When a nearest-neighbor Mn$_\text{Ga}$–Mg$_\text{Ga}$ pair in wurtzite GaN (charge +1, spin 1, about Cs symmetry, nucleus: Ga with 4 N at 1.93 to 2.02 Å, 3.2 Å from the atom with the most spin, mean of 2 alike) is calculated with DD-PBE0 on HSE06 geometries (remark: the isotropic part lacks core polarization), the gallium-69 contact hyperfine constant is 25.1 MHz and the dipolar hyperfine coupling T(⁶⁹Ga) (A∥ = A$_{iso}$ + 2T) is 2.24 MHz.